Simulation summary

Calculations on W on B's site in cubic BAs (F-43m) (charge -1, W relaxed off the site, like an interstitial beside a vacancy) with GGA-PBEsol (remark: rough, as its electronic state depends on the k-points; sensitive to a small gap between the defect's levels) yield a W–As stretching force constant for the 7th nearest As among the neighbors of W and of its initial site of 1.6 eV/Å².